Computed values

Crystal, Space group, Theory, ΔH_f [eV per atom]
TaW2Te6, Cm, rev-vdW-DF2, -0.13
Ca7H12Cl2, P-6, r2SCAN, -0.98
ZnLi2Si, F-43m, r2SCAN, -0.29
TlHCl2, I4/mcm, r2SCAN, -0.90